Calculated properties

PbCdBr4 in I41/a was studied in optB86b-vdW, where its D_calc equals 5.61 g/cm^3 and its signed distance to the hull of all other phases (positive above) equals 45 meV atom⁻¹.

Within r2SCAN+rVV10, CdZnSeS in Pna2_1 is found to have a D_calc of 5.09 g/cm^3, a signed distance to the hull of all other phases (positive above) of 31 meV atom⁻¹ and a cohesive energy per atom of 3.02 eV per atom.

LiBiO2(OH)2 in C2/c was studied in r2SCAN+rVV10, where its D_calc equals 5.58 g/cm^3, its signed distance to the hull of all other phases (positive above) equals 22 meV atom⁻¹ and its cohesive energy per atom equals 3.79 eV per atom.

Within r²SCAN, Na3LiMg(SO4)3 in Ia-3 is found to have a D_calc of 2.99 g/cm^3 and a cohesive energy per atom of 4.48 eV per atom.